La2NiCuGe4 (001) (No. 38), terminated by La over Ge by r2SCAN → work function 2.15 eV
La3CuSiS7 (No. 173), vanadium atom occupying a Cu lattice site by r2SCAN with HSE06 band edges (remark: further charges may be stable) → transition level above valence band (+3/+2) 0.17 eV, transition level below conduction band (+3/+2) 2.50 eV, transition level above valence band (+2/+1) 1.07 eV, transition level below conduction band (+2/+1) 1.60 eV
Cs3ZnH5 (No. 140), native Zn interstitial (Zn_i), in equilibrium with the competing phases the host would decompose into by r2SCAN with HSE06 band edges (remark: further charges may be stable) → formation energy with Fermi level at valence band top (charge +2) -1.78 eV, formation energy with Fermi level at valence band top (charge 0) 2.47 eV, formation energy with Fermi level at valence band top (charge -1) 5.71 eV, formation energy with Fermi level at valence band top (charge -2) 9.68 eV
AgMg2InTe4 (No. 121), Mg on the Ag site (MgAg), defect formation energy minimized over growth conditions by r2SCAN+rVV10 with HSE06 band edges (remark: further charges may be stable) → formation energy with Fermi level at valence band top (charge +1) -0.89 eV, formation energy with Fermi level at valence band top (charge -1) 3.20 eV
theta-Al2O3 (No. 12), Si atom occupying an Al lattice site complexed with a Si atom occupying an Al lattice site (SiAl–SiAl) by HSE06 → binding energy (positive if they attract) (Fermi level at the valence band's top) -0.41 eV, binding energy (positive if they attract) (Fermi level at mid-gap) -0.41 eV, binding energy (positive if they attract) (Fermi level at the conduction band's bottom) 1.26 eV, binding energy (positive if they attract) (between neutral defects) 1.53 eV
WSeS (No. 164), Se on the W site (SeW) by r2SCAN+rVV10 with HSE06 band edges → unpaired electrons (charge 0) 0.00, unpaired electrons (charge -1) 1, unpaired electrons (charge -2) 0.00
Sr2MnMoO6 (P21/c), (10-1) surface, ending in O over O and O, from the bulk band edges by HSE06 → ionization potential 5.82 eV
LiMg(NH3)2(BH4)3 (P63/m), (10-10) surface, ending in 2 H over H by r2SCAN → outer atoms move out from slab middle (H) 0.16 Å
V5Si3 (No. 140), dilute limit of Te doping by r2SCAN (remark: it replaces Si; with a chemical potential of -1.19 eV for the replaced atom) → heat of solution from its element 0.51 eV
D022 TaAl3, Al diffusion via vacancies, path: the easiest that leads in all three directions by r2SCAN on a learned potential's paths → migration barrier in all three directions 1.39 eV
SrSc2S4 (Pnma), Sr vacancy by r2SCAN with HSE06 band edges → transition level above valence band (+2/0) 0.18 eV, transition level below conduction band (+2/0) 2.15 eV, transition level above valence band (0/-2) 0.51 eV, transition level below conduction band (0/-2) 1.82 eV
InGa2PaCl8 (No. 10) by r2SCAN+rVV10 → layer thickness between outermost nuclei 3.07 Å, layer spacing in the crystal 5.22 Å, shortest contact between layers 3.41 Å
Cu3PO4 (P-3m1), (0001) surface, ending in 3 O over 3 Cu by r2SCAN → tensile surface stress averaged over directions 1.1 N/m
beta-HfMo2O8, Pm atom occupying a Hf lattice site (PmHf), defect formation energy minimized over growth conditions by r2SCAN with HSE06 band edges → formation energy with Fermi level in mid gap 1.69 eV
Hg2GeO4 (No. 70), native O interstitial (O_i), in equilibrium with the competing phases the host would decompose into by r2SCAN+rVV10 with HSE06 band edges (remark: further charges may be stable) → formation energy with Fermi level at valence band top (charge +2) 1.42 eV, formation energy with Fermi level at valence band top (charge +1) 1.78 eV, formation energy with Fermi level at valence band top (charge 0) 2.62 eV, formation energy with Fermi level at valence band top (charge -1) 4.54 eV, formation energy with Fermi level at valence band top (charge -2) 6.32 eV
BeSiAsP (No. 9), C atom occupying an As lattice site (CAs) by HSE06 → transition level above valence band (0/-1) 0.05 eV, transition level below conduction band (0/-1) 1.66 eV